Computed values

When an In atom (with a share of the trapped electrons; neighbours O at 2.03, 2.11 and 2.18 Å; nearest metal In at 2.72 Å; 3.72 Å from the defect) at interstitial H (charge -1; as a hydroxyl; nearest metals Zn at 2.6 Å, Zn at 2.6 Å, In at 2.7 Å, Ga at 2.8 Å and Ga at 3.1 Å) in a-InGaZnO4 (low density, 4.75 g/cc) is calculated with HSE06 on r2SCAN geometries (remark: such values missed their lab check, which had only other elements; a learned potential made the glass; metals trap two of the electrons, and in HSE06 such forms are almost never as stable as charge +1), the C_Q (e²qQ/h) of ¹¹⁵In is -349 MHz and the quadrupole asymmetry parameter η is 0.22.